Compound & Space group & Method & Remark & E_f [eV per atom] \\
\hline
Sc3TlIn2Te6 & C2/m & PBEsol & - & -0.86 \\
In4TeSe2S & Pm & LDA & - & -0.44 \\
NiAgIn & F-43m & optB88-vdW & - & 0.21 \\
W3MoC2Si2 & P3m1 & PBEsol & - & -0.05 \\
Rh3Zn2Sb & P-3m1 & SevenNet-l3i5 (machine-learned potential) & - & -0.42 \\
Sr2PdAuN & P4/mmm & PET-MAD-S 1.6 (machine-learned potential) & - & -0.49 \\
In3GaS2Te4 & P1 & PBEsol & - & -0.35 \\
Mg4HgZnTe6 & P3m1 & HSE06 & - & -0.83 \\
ZrTi2TaGe2 & P4mm & rSCAN & doubtful: it includes the strain energy of another functional's geometry & -0.64 \\
Fe2Al3 & P-3m1 & RPA@PBEsol & not the ground state; doubtful: it includes the strain energy of another functional's geometry & -0.21 \\
Ag4TeSe & P4mm & HSE06 & - & -0.16 \\
In2Ga2P3Sb & Amm2 & PET-MAD-S 1.6 (machine-learned potential) & - & -0.32 \\